First-principles data

According to the Bethe-Salpeter equation (on r²SCAN's bands), Cs₃Fe₂AuAl₂H₁₂ [No. 2] has a Bethe-Salpeter binding energy Eb of the first singlet exciton of 1.460 eV, a first bright exciton energy above S1 of 1164 meV, an energy difference ΔE between the first non-dark singlet state and the lowest singlet state of 1164 meV, a total oscillator strength of the lowest bright exciton of 0.17 per nm³, an oscillator strength f of the lowest-energy bright exciton, maximized over light polarization of 0.5 per nm³ and a singlet–triplet exchange splitting of the lowest exciton of 465.8 meV.

At the the Bethe-Salpeter equation (on r²SCAN's bands) level, Ar2CrF10 [R-3m] shows a Bethe-Salpeter binding energy Eb of the first singlet exciton of 2.646 eV, a first bright exciton energy above S1 of 1296 meV, an energy difference ΔE between the first non-dark singlet state and the lowest singlet state of 544 meV, a total oscillator strength of the lowest bright exciton of 0.31 per nm³, an oscillator strength f of the lowest-energy bright exciton, maximized over light polarization of 0.5 per nm³ and a singlet–triplet exchange splitting of the lowest exciton of 579.7 meV.

At the the Bethe-Salpeter equation (on r²SCAN's bands) level, K3LiFeH6 [R-3c] shows a Bethe-Salpeter binding energy Eb of the first singlet exciton of 1.879 eV, a first bright exciton energy above S1 of 1277 meV, an energy difference ΔE between the first non-dark singlet state and the lowest singlet state of 1277 meV, a total oscillator strength of the lowest bright exciton of 0.22 per nm³, an oscillator strength f of the lowest-energy bright exciton, maximized over light polarization of 0.7 per nm³ and a singlet–triplet exchange splitting of the lowest exciton of 497.9 meV.

According to the Bethe-Salpeter equation (on r²SCAN's bands), B₂P₂H₇F₃ [No. 1] has a Bethe-Salpeter binding energy Eb of the first singlet exciton of 1.694 eV, a first bright exciton energy above S1 of 0.000 meV, an energy difference ΔE between the first non-dark singlet state and the lowest singlet state of 0.000 meV, a total oscillator strength of the lowest bright exciton of 0.15 per nm³, an oscillator strength f of the lowest-energy bright exciton, maximized over light polarization of 0.4 per nm³ and a singlet–triplet exchange splitting of the lowest exciton of 655.9 meV.

At the the Bethe-Salpeter equation (on r²SCAN's bands) level, Sr2ScVO6 [Fm-3m] shows a Bethe-Salpeter binding energy Eb of the first singlet exciton of 0.671 eV, a first bright exciton energy above S1 of 574 meV, an energy difference ΔE between the first non-dark singlet state and the lowest singlet state of 574 meV and a singlet–triplet exchange splitting of the lowest exciton of 157.2 meV.

According to the Bethe-Salpeter equation (on r²SCAN's bands), Ca₄CoHf₆Ti₅O₂₇F [No. 1] has a Bethe-Salpeter binding energy Eb of the first singlet exciton of 2.444 eV, an energy difference ΔE between the first non-dark singlet state and the lowest singlet state of 2387 meV and a singlet–triplet exchange splitting of the lowest exciton of 704.0 meV.

At the the Bethe-Salpeter equation (on r²SCAN's bands) level, CsI₂Cl [No. 194] shows a Bethe-Salpeter binding energy Eb of the first singlet exciton of 0.771 eV, a singlet–triplet exchange splitting of the lowest exciton of 426.3 meV, an oscillator strength f of the lowest-energy bright exciton, maximized over light polarization of 48.6 per nm³, a total oscillator strength of the lowest bright exciton of 16.21 per nm³, an energy difference ΔE between the first non-dark singlet state and the lowest singlet state of 174 meV and a first bright exciton energy above S1 of 189 meV.

According to the Bethe-Salpeter equation (on r²SCAN's bands), calcium dioxide [No. 152] (gap: G0W0) has a Bethe-Salpeter binding energy Eb of the first singlet exciton of 2.641 eV, an energy difference ΔE between the first non-dark singlet state and the lowest singlet state of 0.000 meV and a singlet–triplet exchange splitting of the lowest exciton of 1141.5 meV.

According to the Bethe-Salpeter equation (on r²SCAN's bands), Rb₆PdGe₂S₈ [No. 12] has a Bethe-Salpeter binding energy Eb of the first singlet exciton of 1.386 eV, an energy difference ΔE between the first non-dark singlet state and the lowest singlet state of 835 meV and a singlet–triplet exchange splitting of the lowest exciton of 404.8 meV.

At the the Bethe-Salpeter equation (on r²SCAN's bands) level, TlH2PO4 [P-1] shows a Bethe-Salpeter binding energy Eb of the first singlet exciton of 0.888 eV, a singlet–triplet exchange splitting of the lowest exciton of 540.2 meV, an oscillator strength f of the lowest-energy bright exciton, maximized over light polarization of 7.5 per nm³, a total oscillator strength of the lowest bright exciton of 2.49 per nm³, an energy difference ΔE between the first non-dark singlet state and the lowest singlet state of 215 meV and a first bright exciton energy above S1 of 215 meV.

According to the Bethe-Salpeter equation (on r²SCAN's bands), B₂P₂O₇F₂ [No. 148] (gap: G0W0) has a Bethe-Salpeter binding energy Eb of the first singlet exciton of 1.641 eV, a first bright exciton energy above S1 of 347 meV, an energy difference ΔE between the first non-dark singlet state and the lowest singlet state of 347 meV and a singlet–triplet exchange splitting of the lowest exciton of 436.0 meV.

At the the Bethe-Salpeter equation (on r²SCAN's bands) level, the sodium calcium tin chloride NaCaSnCl₅ [No. 8] shows a Bethe-Salpeter binding energy Eb of the first singlet exciton of 0.868 eV, a first bright exciton energy above S1 of 0.000 meV, an energy difference ΔE between the first non-dark singlet state and the lowest singlet state of 0.000 meV, a total oscillator strength of the lowest bright exciton of 3.01 per nm³, an oscillator strength f of the lowest-energy bright exciton, maximized over light polarization of 9.0 per nm³ and a singlet–triplet exchange splitting of the lowest exciton of 361.6 meV.

According to the Bethe-Salpeter equation (on r²SCAN's bands), Mg₂AsI₆Br [No. 2] has a Bethe-Salpeter binding energy Eb of the first singlet exciton of 0.915 eV, a first bright exciton energy above S1 of 179 meV, an energy difference ΔE between the first non-dark singlet state and the lowest singlet state of 34 meV, a total oscillator strength of the lowest bright exciton of 0.60 per nm³, an oscillator strength f of the lowest-energy bright exciton, maximized over light polarization of 1.8 per nm³ and a singlet–triplet exchange splitting of the lowest exciton of 505.5 meV.

According to the Bethe-Salpeter equation (on r²SCAN's bands), cuprous azide [No. 141] has a Bethe-Salpeter binding energy Eb of the first singlet exciton of 0.301 eV, an oscillator strength f of the lowest-energy bright exciton, maximized over light polarization of 0.5 per nm³, a total oscillator strength of the lowest bright exciton of 0.32 per nm³, an energy difference ΔE between the first non-dark singlet state and the lowest singlet state of 0.000 meV and a first bright exciton energy above S1 of 0.000 meV.

At the the Bethe-Salpeter equation (on r²SCAN's bands) level, SrTiSiO₅ [No. 15] shows a Bethe-Salpeter binding energy Eb of the first singlet exciton of 1.144 eV, a first bright exciton energy above S1 of 0.000 meV, an energy difference ΔE between the first non-dark singlet state and the lowest singlet state of 0.000 meV, a total oscillator strength of the lowest bright exciton of 1.24 per nm³, an oscillator strength f of the lowest-energy bright exciton, maximized over light polarization of 3.7 per nm³ and a singlet–triplet exchange splitting of the lowest exciton of 149.0 meV.

According to the Bethe-Salpeter equation (on r²SCAN's bands), NaCaSnBrCl₄ [No. 8] has a Bethe-Salpeter binding energy Eb of the first singlet exciton of 0.755 eV, a first bright exciton energy above S1 of 0.000 meV, an energy difference ΔE between the first non-dark singlet state and the lowest singlet state of 0.000 meV, a total oscillator strength of the lowest bright exciton of 4.16 per nm³, an oscillator strength f of the lowest-energy bright exciton, maximized over light polarization of 12.5 per nm³ and a singlet–triplet exchange splitting of the lowest exciton of 250.6 meV.